First-principles data

Q: What does a collision-limit estimate on PBE0-D3(BJ) give for the gas-phase reaction Cd(NEt2)2 → Cd(NEt2) + NEt2 (remark: not checked against measurements)?
A: The log10 of an upper bound on the high-pressure rate constant in s⁻¹ (200 °C) is -3.7, the log10 of an upper bound on the high-pressure rate constant in s⁻¹ (300 °C) is 0.4 and the log10 of an upper bound on the high-pressure rate constant in s⁻¹ (400 °C) is 3.4.

Q: What does transition-state theory on optB88-vdW//r²SCAN+rVV10 give for the reaction Ru(tmm)(CO)3 → Ru(tmm)(CO)2* + CO (Ru(tmm)(CO)3 = tricarbonyl(trimethylenemethane)ruthenium) at a full inhibitor layer of pivalic acid (bound by tBuCOOH + OH* → C5H9O2* + H2O; 0.7 per nm²) on methylated a-SiO₂ representing SiOCH, with surface densities of 2.8 nm⁻² for Si-CH₃ and 1.4 nm⁻² for OH (cell footprint 1.45 nm², gas pressure set to 10 Pa) (remark: not checked against measurements; a spectator ligand has slipped on or left its metal; from a constrained structure, not a true saddle; one patch of a glass that a learned potential made; the constraint may raise the top; the slab may have a lower form; the true top may be higher; with estimated vibrations)?
A: The log10 of the rate constant of the reaction from the adsorbed state in s⁻¹ (250 °C) is -8.1.

Task: estimate the harmonic transition-state theory on rev-vdW-DF2 result for dissociation of adsorbed CH₂ into CH* and H* on Si-terminated TaSi₂(101̄2) (remark: this method missed its lab check on barriers; the surface itself rearranges).
Answer: log10 of the forward rate constant in s⁻¹ (200 °C) 8.4, log10 of the forward rate constant in s⁻¹ (300 °C) 9.2 and log10 of the forward rate constant in s⁻¹ (400 °C) 9.8

Task: estimate the PBE0-D3(BJ) result for gaseous [Y(NH2)3]2.
Answer: dipole moment 0.02 D, HOMO energy -6.15 eV, calculated HOMO-LUMO gap 5.26 eV, zero-point energy 394.4 kJ/mol, standard entropy at 298 K 499 J/(mol K) and harmonic wavenumber of the strongest infrared band 635 cm-1

Task: estimate the CCSD(T)//PBE0-D3(BJ) result for the gas-phase reaction Si(OMe)3(OEt) → SiH(OMe)3 + MeCHO (remark: not checked against measurements).
Answer: activation enthalpy at 298 K (one step) 310.0 kJ/mol

Q: What does DD-PBE0 on HSE06 geometries give for a hafnium vacancy (V_Hf) in ferroelectric orthorhombic hafnium dioxide (charge -3, spin 1/2, about C1 symmetry, nucleus: Hf with 7 O at 2.00 to 2.31 Å, 4.15 Å from the atom with the most spin) (remark: this charge is never the stable one; the electron may be partly the host's own; the isotropic part lacks core polarization)?
A: The isotropic ¹⁷⁷Hf hyperfine coupling a is 17.6 MHz and the axial ¹⁷⁷Hf hyperfine coupling b (A∥ = a + 2b) is 3.19 MHz.

Q: What does HSE06 on r²SCAN geometries give for an O atom (bonded to 1 In, 2 Ga and 1 Zn; to 1 In and 2 Ga without the defect; 3.36 Å from the defect) at an O vacancy holding two H (charge +2; as one H on metal and a hydroxyl; the missing O was bonded to 2 In, 1 Ga and 1 Zn; nearest metals Ga at 1.7 Å, Zn at 2.2 Å, In at 2.3 Å, In at 2.3 Å and In at 3.7 Å) in amorphous phase of InGaZnO₄ (270 K/ps quench) (remark: such values missed their lab check; a learned potential made the glass)?
A: The quadrupole coupling C_Q of ¹⁷O is -3.70 MHz.

Q: What does PBEsol + Boltzmann transport with a constant mean free path give for orthorhombic V₂B₃ (space group Cmcm, orthorhombic) (at the r2SCAN equilibrium geometry, lattice constants ordered c < a < b) (remark: not checked against measurements)?
A: The transverse orbital magnetoresistance Δρ/ρ (averaged over three axes, with field times mean free path at 100 T nm) is 2.0 %, the transverse orbital magnetoresistance Δρ/ρ (averaged over three axes, with field times mean free path at 1000 T nm) is 46 %, the longitudinal orbital magnetoresistance Δρ/ρ (averaged over three axes, with field times mean free path at 100 T nm) is 1.1 % and the longitudinal orbital magnetoresistance Δρ/ρ (averaged over three axes, with field times mean free path at 1000 T nm) is 18 %.

Q: What does ωB97M-V/SMD//B3LYP-D4 give for the second intermediate in the aqueous cleavage of the Si-Si bond of SiH2-Si on an edge of a ten-atom cage cut from silicon and capped with H, as on a (100) face (a cluster model of silicon) by HF2⁻ (3 further explicit waters, etchant at 1 mol/L, associative path; at this point: with the bond broken and a new group on the center)?
A: The Si-Si Wiberg bond order (bond to the leaving group) is 0.06, the intrinsic atomic orbital charge on the central Si is 0.88 e, the intrinsic atomic orbital charge on the leaving Si is -0.32 e and the Si-F Wiberg bond order (new bond) is 0.56.

Q: What does RPBE//rev-vdW-DF2 give for monoclinic MoCl₃ (molybdenum(III) chloride) (space group C2/c, monoclinic) (remark: not checked against measurements; open d shells are described poorly without a U)?
A: The harmonic free energy of formation at 200 °C (from solid Mo and Cl2 gas at 1 bar) is -0.492 eV/atom, the harmonic free energy of formation at 300 °C (from solid Mo and Cl2 gas at 1 bar) is -0.431 eV/atom and the harmonic free energy of formation at 400 °C (from solid Mo and Cl2 gas at 1 bar) is -0.371 eV/atom.

Task: estimate the PBEsol + Boltzmann transport with a constant mean free path result for tetragonal Zr₃Cu₄Si₆ (space group I4/mmm, tetragonal) (at the r2SCAN equilibrium geometry) (remark: not checked against measurements).
Answer: transverse orbital magnetoresistance Δρ/ρ (averaged over three axes, with field times mean free path at 100 T nm) 3.3 %, transverse orbital magnetoresistance Δρ/ρ (averaged over three axes, with field times mean free path at 1000 T nm) 79 %, longitudinal orbital magnetoresistance Δρ/ρ (averaged over three axes, with field times mean free path at 100 T nm) 1.5 % and longitudinal orbital magnetoresistance Δρ/ρ (averaged over three axes, with field times mean free path at 1000 T nm) 21 %

Q: What does HSE06 hybrid DFT give for a carbon vacancy (V_C) in 4H-carborundum (4H polytype, charge -1, spin 1/2, on the quasi-cubic site of C, about Cs symmetry, nucleus: C with 4 Si at 1.87 to 1.95 Å, 3.54 Å from the atom with the most spin, mean of 2 alike)?
A: The isotropic ¹³C hyperfine coupling a is 21.7 MHz, the axial ¹³C hyperfine coupling b (A∥ = a + 2b) is 3.22 MHz, the net spin on the atom (in its Voronoi cell) is 0.032 electrons, the net s spin on the atom (in its PAW sphere) is 0.004 electrons and the net p spin on the atom (in its PAW sphere) is 0.017 electrons.

Task: estimate the RPBE on rescaled PBEsol geometries result for the (301) facet of cubic Mo (molybdenum) (space group Im3̄m, cubic) (stepped surface with (100) terraces, unreconstructed) (remark: not checked against measurements).
Answer: surface energy 2.94 J/m2
In experiments on Mo (bcc, Im-3m), the mean surface energy is 2.2 J/m².

Q: What does transition-state theory on r²SCAN+rVV10 give for the etch step (*Si)GeHCl2 + HCl(g) → *SiH + GeHCl3(g) (HCl breaking the last Ge-Si back bond) on hydrogen-terminated silicon (111) with one Si-H bond per top-layer atom (A_cell = 1.15 nm²) (remark: this method missed its lab check on barriers)?
A: The log10 of the rate of crossing the barrier in s⁻¹ (from the gas at 1 Torr, per free site, 25 °C) is -25.5, the log10 of the rate of crossing the barrier in s⁻¹ (from the gas at 1 Torr, per free site, 250 °C) is -13.4, the log10 of the rate of crossing the barrier in s⁻¹ (from the gas at 1 Torr, per free site, 600 °C) is -6.9, the log10 of the rate constant of crossing the barrier in s⁻¹ (from the adsorbed state, 25 °C) is -20.0 and the log10 of the rate constant of crossing the barrier in s⁻¹ (from the adsorbed state, 250 °C) is -6.5.

Task: estimate the HSE06 on r²SCAN geometries result for an O atom (bonded to 4 In; 2.66 Å from the defect) at an O vacancy holding one H (charge +1; as H on metal; the missing O was bonded to 4 In; nearest metals In at 2.1 Å, In at 2.1 Å, In at 2.4 Å, In at 2.5 Å and In at 3.6 Å) in amorphous In-Zn-O with In:Zn = 1:1 (remark: such values missed their lab check; a learned potential made the glass).
Answer: quadrupole coupling C_Q of ¹⁷O 2.39 MHz

Task: estimate the transition-state theory on optB88-vdW//r²SCAN+rVV10 result for the reaction H2 → H* + H* (with one H going to the surface's N) on TiN(100) (clean surface) (cell footprint 1.16 nm², gas pressure set to 10 Pa) (remark: r2SCAN+rVV10 missed its lab check on barriers; with estimated vibrations).
Answer: log10 of the rate constant of the reaction from the adsorbed state in s⁻¹ (250 °C) 4.3

Q: What does r²SCAN+rVV10//rev-vdW-DF2 give for the reaction Ru(tmm)(CO)3* → Ru(tmm)(CO)2* + CO* on Ru(0001) precovered with 7.5 NH per nm² (1.59 nm² cell, tmm: trimethylenemethane) (remark: the same calculation in rev-vdW-DF2 missed its lab check on clean surfaces' barriers; the barrier may be too high, as the path starts above the reactants' lowest state; an earlier saddle may be higher; the clean surface's value is doubtful)?
A: The energy of the transition state less that on the clean surface, both relative to the gas is 1.00 eV.

Q: What does r²SCAN+rVV10 give for the reaction N-H* + MoOF4 → N-MoOF3* + HF on amorphous Si3N4 with 4.3 NH2 and 4.3 NH per nm² (1.16 nm² cell) (remark: its edge-sharing tetrahedra may be unusually reactive; one patch of a glass that a learned potential made; the slab has a lower form)?
A: The length of the new Mo-N bond in the product is 1.87 Å.

Task: estimate the LAK on r²SCAN geometries result for an H atom (neighbours Zn at 1.68 Å (which has 4 O), In at 1.82 Å (5 O); nearest O at 2.45 and 2.65 Å) at an O vacancy holding one H (charge 0; as H on metal; the missing O was bonded to 1 In, 1 Ga and 1 Zn; nearest metals In at 2.0 Å, Zn at 2.1 Å, Ga at 2.5 Å, Ga at 3.2 Å and Zn at 3.5 Å) in amorphous 1:2:1 indium-gallium-zinc oxide (remark: not checked against measurements; a learned potential made the glass; this form is never the stable one in HSE06).
Answer: isotropic ¹H hyperfine coupling 6.1 MHz, principal ¹H hyperfine value (smallest in size) 4.7 MHz, principal ¹H hyperfine value (middle in size) 5.5 MHz and principal ¹H hyperfine value (largest in size) 8.0 MHz

Task: estimate the ωB97M(2) with measured sublimation enthalpies and rev-vdW-DF2's formation energy of the solid result for the reaction Cu(hfac)(vtms)(g) + 3 [Al(CH3)2Cl]2(g) → CuAl2(s) + Al(hfac)(CH3)2(g) + 3 Al(CH3)Cl2(g) + vtms(g) + 7/3 CH3CCH(g) + 35/6 H2(g) (hfac: hexafluoroacetylacetonate, vtms: vinyltrimethylsilane, SiC5H12) (remark: the same calculation in ωB97M-V missed its lab check).
Answer: reaction enthalpy at 298 K 8.54 eV

Task: estimate the PBE0-D3(BJ)//ωB97X-D3(BJ) result for gaseous nBuNH2 (name: butylamine).
Answer: vertical ionization energy 9.05 eV and adiabatic ionization energy 8.35 eV

Q: What does DFT (PBEsol) give for the Si vacancy on Si/Ti-terminated FeB-type TiSi(001) (ideal cut, lowest-energy termination) (remark: the same calculation in r2SCAN missed its lab check on pure metals' adatoms; this ideal face wouldn't be stable in equilibrium)?
A: The migration barrier (along [010]) is 2.29 eV, the activation energy of diffusion, formation plus migration (along [010], stoichiometric crystal at 300 °C) is 3.75 eV, the migration barrier (across [010]) is 2.71 eV and the activation energy of diffusion, formation plus migration (across [010], stoichiometric crystal at 300 °C) is 4.17 eV.

Task: estimate the LAK on r²SCAN geometries result for an O atom (bonded to 1 In, 1 Ga and 1 Zn; 3.88 Å from the defect) at interstitial H (charge +1; as a hydroxyl; nearest metals Ga at 2.4 Å, Zn at 2.6 Å, In at 2.7 Å, Ga at 2.8 Å and In at 2.9 Å) in amorphous In-Ga-Zn oxide (In:Ga:Zn = 2:2:1) (remark: such values missed their lab check; a learned potential made the glass).
Answer: quadrupole coupling C_Q of ¹⁷O 4.50 MHz

Q: What does rev-vdW-DF2 give for dissociation of adsorbed SiH₂ into SiH* and H* on Si-terminated NbSi₂(101̄2)?
A: The Si-H distance in the transition state (breaking bond) is 1.97 Å, the magnitude of the transition state's imaginary frequency (rigid slab) is 422 cm-1, the net Bader charge on the adsorbate in the transition state is -0.40 e and the zero-point correction to the forward barrier is -0.06 eV.

Q: What does RPBE//rev-vdW-DF2 give for the reaction CH3N(CH)CH3* → CH3N(C)CH3* + H* on W(110) (remark: not checked against measurements)?
A: The reaction energy (each species adsorbed separately) is -0.64 eV.

Task: estimate the ωB97M-V/SMD//B3LYP-D4 with 12 explicit outer waters plus a DLPNO-CCSD(T) correction found without them result for the aqueous equilibrium [Ag(NH3)2]⁺ + NH3 ⇌ [Ag(NH3)3]⁺ (remark: the same calculation in ωB97M-V/SMD missed its lab check; the method's mean absolute error on like measurements is 2.3 log units).
Answer: log10 of the binding constant at 25 °C 0.6

Q: What does PBE0-D3(BJ)//ωB97X-D3(BJ) give for the gas-phase dissociative electron attachment e⁻ + GaMe(NH2)2 → GaMe(NH2) + NH2⁻ (remark: not checked against measurements)?
A: The thermochemical threshold energy at 0 K is 3.20 eV.

Task: estimate the RPBE//rev-vdW-DF2 result for the reaction Rh(C2H4)2Cp(g) + 49/2 H2O2(g) → Rh(s) + 9 CO2(g) + 31 H2O(g) (remark: this method missed its lab check, putting depositions too far uphill).
Answer: electronic reaction energy -78.73 eV, reaction free energy with each gas at 1 bar (200 °C) -88.43 eV, reaction free energy with each gas at 1 bar (300 °C) -90.36 eV and reaction free energy with each gas at 1 bar (400 °C) -92.23 eV

Q: What does rev-vdW-DF2 give for the NH adlayer on the Sc/Si-terminated ScSi(010) surface (c < a < b) (slab cell with a surface area of 1.16 nm²) (remark: the surface itself rearranges; at best metastable in rev-vdW-DF2; may be far too high, as forms that rebuild the surface were set aside)?
A: The work function (13.8 per nm²) is 2.92 eV and the mean Bader charge per adsorbate (13.8 per nm²) is -1.40 e.

Q: What does scalar-relativistic r²SCAN give for the Se + La system (two neutral atoms in free space) (lowest potential curve found, separated-atom asymptote set to zero) (remark: not checked against measurements)?
A: The interaction energy (0.7 Å apart) is 913.5 eV, the interaction energy (0.8 Å apart) is 549.1 eV, the interaction energy (0.9 Å apart) is 344.1 eV and the interaction energy (1 Å apart) is 225.6 eV.

Q: What does DFT (PBEsol) give for Rh6 cluster adsorbed on clean alpha-MoO₃(010) (lowest-energy isomer identified, without surface reaction) (remark: the same calculation in r2SCAN+rVV10 missed its lab check)?
A: The binding energy per atom against isolated adatoms (positive if bound) is 0.53 eV, the energy per atom relative to the bulk metal is 1.92 eV, the binding energy per atom against free atoms (positive if bound) is 4.76 eV, the energy to split into adsorbed clusters of 4 and 2 atoms is 0.42 eV and the energy to split into adsorbed clusters of 3 and 3 atoms is 0.74 eV.

Q: What does r2SCAN meta-GGA give for wz-ZnO:Li,B with 25% Li and 25% B as percentages of all cation sites (fully relaxed, single Zn₂₄Li₁₂B₁₂O₄₈ SQS) (remark: not checked against measurements)?
A: The electromechanical coupling kt² is 7.0 %.